First-principles data

According to DFT (PBE), SiO2 (space group P6322) (+2.4% biaxial strain in the (10-10) plane) has a ΔE vs. the undeformed cell of 10.34 meV atom⁻¹ and a half-trace of the in-plane stress tensor (compression negative) of 4.197 GPa. At the PET-OMAD-S (machine-learned potential) level, the gallium phosphide GaP (space group R$\bar{3}$m) (biaxially strained by +1% in the (11$\bar{2}$0) plane) shows a ΔE vs. the undeformed cell of 2.056 meV atom⁻¹ and a half-trace of the in-plane stress tensor (compression negative) of 1.591 GPa. According to PET-OMat-S (machine-learned potential), pyrite-type Se$_2$Zn (-3% [110] uniaxial strain, lateral dimensions fixed) has a ΔE vs. the undeformed cell of 6.108 meV atom⁻¹ and a stress along the uniaxial loading direction (positive for tension) of -3.146 GPa. According to PET-OMat-S (machine-learned potential), cubic O$_3$SrTi (space group Pm$\bar{3}$m) (uniaxial strain ∥ [001]: -0.5%) has a ΔE vs. the undeformed cell of 0.266 meV atom⁻¹ and a stress along the uniaxial loading direction (positive for tension) of -1.379 GPa. At the PET-OMat-S+D3(BJ) (machine-learned potential) level, rhombohedral InSe (uniaxial strain ∥ [0001]: +2%) shows a ΔE vs. the undeformed cell of 0.949 meV atom⁻¹ and a stress along the uniaxial loading direction (positive for tension) of 0.493 GPa. According to DFT (PBEsol), ordered YTa$_{0.5}$Nb$_{0.5}$O$_4$ (space group C2) (uniaxial strain ∥ [100]: +2.4%) has a ΔE vs. the undeformed cell of 3.409 meV atom⁻¹ and a stress along the uniaxial loading direction (positive for tension) of 3.651 GPa. At the r2SCAN meta-GGA level, AgAl intermetallic (space group Pmmn) (biaxially strained by +2.4% in the (010) plane) (remark: doubtful: it includes the strain energy of another functional's geometry) shows a ΔE vs. the undeformed cell of 9.766 meV atom⁻¹. At the DFT (PBE) level, Sn2GeSe3 (space group P-3m1) (-1.5% biaxial strain in the (0001) plane) shows a ΔE vs. the undeformed cell of 3.198 meV atom⁻¹ and a half-trace of the in-plane stress tensor (compression negative) of -1.287 GPa. According to PET-OMAD-S (machine-learned potential), the cobalt zirconium silicide Co$_2$ZrSi$_2$ (space group I4/mmm) (strained +2.25% in shear between [100] and [001]) has a ΔE vs. the undeformed cell of 2.381 meV atom⁻¹ and a shear stress of 2.559 GPa. At the DFT-LDA level, antifluorite CMg$_2$ (uniaxial strain ∥ [001]: -1.2%) shows a ΔE vs. the undeformed cell of 1.852 meV atom⁻¹ and a stress along the uniaxial loading direction (positive for tension) of -3.713 GPa. At the rigid-ion Morse (force field) level, Ruddlesden-Popper O$_4$SnSr$_2$ (space group I4/mmm) (biaxially strained by +2% in the (100) plane) shows a ΔE vs. the undeformed cell of 8.389 meV atom⁻¹ and a half-trace of the in-plane stress tensor (compression negative) of 4.288 GPa. At the DFT (PBEsol) level, a two-dimensional structure of ordered AlSe$_{0.5}$S$_{0.5}$ (ε$_{biax}$ = -0.75% in plane) shows a ΔE vs. the undeformed cell of 1.260 meV atom⁻¹ and a mean normal membrane stress (tension positive) of -0.789 N/m. According to vdW-DF-cx, ordered CdI$_{1.5}$Cl$_{0.5}$ (space group R$\bar{3}$m) ((0001) plane strained biaxially by +1.6%, remaining dimensions unchanged) has a ΔE vs. the undeformed cell of 3.259 meV atom⁻¹ and a half-trace of the in-plane stress tensor (compression negative) of 0.940 GPa. At the DFT (PBE) level, ordered In$_{0.5}$Ga$_{0.5}$P$_{0.5}$As$_{0.5}$ (space group Pmm2) (biaxially strained by -1% in the (100) plane) shows a ΔE vs. the undeformed cell of 2.105 meV atom⁻¹ and a half-trace of the in-plane stress tensor (compression negative) of -1.324 GPa. At the PET-OMat-S (machine-learned potential) level, CoPd intermetallic (space group Pm) (strained +4.5% in shear between [001] and [010]) shows a ΔE vs. the undeformed cell of 4.609 meV atom⁻¹ and a shear stress of 2.432 GPa. At the PET-OMAD-S (machine-learned potential) level, Ti3Nb3Al2C4 (space group P3m1) (+1% biaxial strain in the (0001) plane) shows a ΔE vs. the undeformed cell of 2.574 meV atom⁻¹ and a half-trace of the in-plane stress tensor (compression negative) of 3.177 GPa. According to PET-OMat-S (machine-learned potential), gamma′-CFe$_4$ (biaxially strained by +1% in the (001) plane) has a ΔE vs. the undeformed cell of 2.087 meV atom⁻¹ and a half-trace of the in-plane stress tensor (compression negative) of 3.050 GPa. According to rigid-ion Morse (force field), ordered BaZr$_{0.5}$Ti$_{0.5}$O$_3$ (space group P4/mmm) (uniaxial strain ∥ [110]: +2%) has a ΔE vs. the undeformed cell of 4.111 meV atom⁻¹ and a stress along the uniaxial loading direction (positive for tension) of 4.721 GPa. At the MACE-MPA-0 (machine-learned potential) level, the cobalt nickel silicide Co$_3$Ni$_2$Si$_{10}$ (space group C2/m) (+2% [010] uniaxial strain, lateral dimensions fixed) shows a ΔE vs. the undeformed cell of 4.628 meV atom⁻¹ and a stress along the uniaxial loading direction (positive for tension) of 5.484 GPa. At the DFT (PBE) level, ordered Ge$_{0.5}$Si$_{2.5}$N$_4$ (space group Pm) (biaxially strained by -1.5% in the (001) plane) (remark: doubtful) shows a ΔE vs. the undeformed cell of 6.992 meV atom⁻¹. At the MACE-MPA-0+D3(BJ) (machine-learned potential) level, NiBrI (space group R3m) (+1.5% biaxial strain in the (0001) plane) shows a ΔE vs. the undeformed cell of 3.225 meV atom⁻¹ and a half-trace of the in-plane stress tensor (compression negative) of 1.277 GPa. At the r2SCAN+D3(BJ)-ATM level, ordered Na$_{0.75}$Li$_{0.25}$NbO$_3$ (space group C2) (biaxially strained by +1.5% in the (001) plane) shows a ΔE vs. the undeformed cell of 4.788 meV atom⁻¹ and a half-trace of the in-plane stress tensor (compression negative) of 3.764 GPa. At the MACE-MPA-0 (machine-learned potential) level, NbRuCuAl intermetallic (space group Pmmm) ((001) plane strained biaxially by +2.4%, remaining dimensions unchanged) (remark: doubtful: it relaxed to a cell whose proportions differ from the given one's by over 8%) shows a ΔE vs. the undeformed cell of 23.44 meV atom⁻¹ and a half-trace of the in-plane stress tensor (compression negative) of 9.866 GPa. At the PBE+D4 level, ordered Mg$_{0.5}$Zn$_{0.5}$O (space group P$\bar{4}$m2) ((001) plane strained biaxially by +2%, remaining dimensions unchanged) shows a ΔE vs. the undeformed cell of 7.765 meV atom⁻¹ and a half-trace of the in-plane stress tensor (compression negative) of 4.874 GPa. At the MACE-MPA-0 (machine-learned potential) level, the lithium silver tantalum oxide LiAgTa$_2$O$_6$ (space group R3) (biaxially strained by -1.5% in the (0001) plane) shows a ΔE vs. the undeformed cell of 3.972 meV atom⁻¹ and a half-trace of the in-plane stress tensor (compression negative) of -3.681 GPa. At the PET-OMAD-S (machine-learned potential) level, CuAu-ordered CuInS$_2$ (uniaxial strain ∥ [100]: +1%) shows a ΔE vs. the undeformed cell of 0.481 meV atom⁻¹ and a stress along the uniaxial loading direction (positive for tension) of 0.744 GPa. At the MACE-MPA-0+D3(BJ) (machine-learned potential) level, cristobalite-type BPO4 (space group I-4) (-0.8% biaxial strain in the (001) plane) shows a ΔE vs. the undeformed cell of 0.294 meV atom⁻¹ and a half-trace of the in-plane stress tensor (compression negative) of -0.575 GPa. According to PET-OMat-S (machine-learned potential), the hafnium oxide HfO$_2$ (space group Pca2$_1$) (biaxially strained by +2.4% in the (010) plane) has a ΔE vs. the undeformed cell of 13.35 meV atom⁻¹ and a half-trace of the in-plane stress tensor (compression negative) of 6.393 GPa. At the DFT (PBE) level, α-CuInSe$_2$ (uniaxial strain ∥ [110]: +1.5%) shows a ΔE vs. the undeformed cell of 0.943 meV atom⁻¹ and a stress along the uniaxial loading direction (positive for tension) of 0.878 GPa. At the rigid-ion Morse (force field) level, ordered Mg$_{0.25}$Zn$_{0.75}$O (space group P3m1) (biaxially strained by -1.5% in the (10$\bar{1}$0) plane) shows a ΔE vs. the undeformed cell of 2.331 meV atom⁻¹ and a half-trace of the in-plane stress tensor (compression negative) of -2.086 GPa. At the WC level, In$_2$NP (space group R3m) (biaxially strained by +1% in the (0001) plane) shows a ΔE vs. the undeformed cell of 1.975 meV atom⁻¹ and a half-trace of the in-plane stress tensor (compression negative) of 1.507 GPa. According to PET-OMAD-S (machine-learned potential), a two-dimensional structure of ordered WSe$_{0.5}$Te$_{1.5}$ (ε$_{biax}$ = -0.75% in plane) has a ΔE vs. the undeformed cell of 1.563 meV atom⁻¹ and a mean normal membrane stress (tension positive) of -0.986 N/m.